First-principles data

Task: estimate the PBEsol result for the band of the twist of CH2 bonded to C and Si (mixed with the rock of CH3 bonded to C; one mode per cell) at the reacting site after the step O-H* + Si(nPr)Cl3 → O-Si(nPr)Cl2* + HCl on OH-terminated α-Al2O3(0001) with 15.3 bridging OH nm⁻² (cell covering 1.4 square nanometres) (remark: not checked against measurements; the product may have lower forms).
Answer: IR intensity per cell with the field normal to the surface 32 km/mol

Q: What does rev-vdW-DF2 give for the band of the rock of CH3 bonded to Si (the highest in wavenumber of 3 such; 3 modes per cell) at the reacting site before the step SiMe3* → SiMe2* + Me* (earlier: SiMe3(NMe2) dissociates at its bond to NMe2) on adsorbate-free Al(111) (cell covering 1.1 square nanometres) (remark: not checked against measurements)?
A: The IR intensity per cell with the field normal to the surface is 71 km/mol.